{"formula": "one Ca atom on free-standing monolayer 1H-WS2 with one W vacancy", "xc": "r2SCAN+rVV10", "remark": "not checked against measurements; a trap on the path costs more to leave; leaving the opening costs more", "energy barrier for passing through the monolayer from the landing site [eV]": 0.64}